Calculated properties

ZnO (zinc oxide) (P6₃mc), hexagonal wurtzite, hydrostatic pressure held at 4 GPa, shear in the (0001)[11̄00] system, other stresses kept at their hydrostatic values, stress and strain zeroed after pressurization by RPBE -> true shear stress at a shear strain of 21% 6.17 GPa, true shear stress at a shear strain of 24.5% 6.78 GPa, true shear stress at a shear strain of 28% 7.23 GPa, true shear stress at a shear strain of 31.5% 7.50 GPa, true shear stress at a shear strain of 33.4% 7.54 GPa, true shear stress at a shear strain of 35% 7.52 GPa
Ru (ruthenium) (P6₃/mmc), (112̄2)[1̄1̄23] shear loading, all other σij = 0 by RPBE -> true shear stress at a shear strain of 1.4% 2.78 GPa, true shear stress at a shear strain of 3.5% 6.94 GPa, true shear stress at a shear strain of 7% 13.6 GPa
Co (cobalt) (P6₃/mmc), (101̄0)[0001] shear loading, all other σij = 0 by DFT-r2SCAN -> true shear stress at a shear strain of 1.4% 0.92 GPa, true shear stress at a shear strain of 3.5% 2.16 GPa, true shear stress at a shear strain of 5.2% 3.01 GPa, true shear stress at a shear strain of 6.1% 3.36 GPa, true shear stress at a shear strain of 7% 3.67 GPa, true shear stress at a shear strain of 7.9% 3.86 GPa
AlN (aluminum nitride) (P6₃mc), ordered C-for-Al substitution (1 per 8 Al sites), wurtzite-derived Al₇CN₈ supercell, neutral, Cm, under (101̄0)[1̄21̄0] shear, other stress components fully relaxed by RPBE (remark: the cell distorts with no load, and only one orientation of that was followed) -> true shear stress at a shear strain of 1.4% 1.33 GPa, true shear stress at a shear strain of 3.5% 3.29 GPa, true shear stress at a shear strain of 7% 6.35 GPa, true shear stress at a shear strain of 10.5% 9.02 GPa, true shear stress at a shear strain of 14% 11.1 GPa, true shear stress at a shear strain of 17.5% 12.5 GPa